First-principles data

| Formula | Symmetry | System | Method | Result |
|---|---|---|---|---|
| W2IrPt | Pmm2 | - | PBE | ΔEf -0.28 eV atom⁻¹ |
| AlLaSc₂O₆ | No. 146 | - | PBEsol | density ρ 4.919 g cm⁻³; mean nearest-neighbour distance 2.014 Å; length of lattice vector a 5.373 Å; cell length c 14.25 Å; mean distance d_avg of the 6 nearest atoms from the La site 2.526 Å |
| Sn₂LaKO₆ | No. 38 | - | PBE | theoretical VBM–CBM gap 1.14 eV |
| NbTiSi₂ | No. 123 | - | PBE | frequency of the lowest Γ-point optical mode (negative values denote imaginary frequencies) 103.5 cm⁻¹ |
| Ta₃N₅ | No. 44 | +3% biaxial strain in the (001) plane | HSE06@PBE | theoretical smallest valence-to-conduction band gap at the same k-point 2.529 eV |
| TiWC2 | Pmm2 | - | LAK | volume per atom 10.9 Å^3/atom |
| Sn₂InAu | No. 164 | - | PET-OMat-S (machine-learned potential) | bulk modulus 30 GPa |
| Sn₃Mo₂S₁₀ | No. 12 | -2.4% uniaxial strain along [010] | rev-vdW-DF2 | d_max from Sn to its first coordination shell 2.617 Å; strain averaged over the two transverse directions 1.030 % |